Computed values

Na5BaI7 (space group Cmcm); r²SCAN+rVV10; net moment 0.00 μB/atom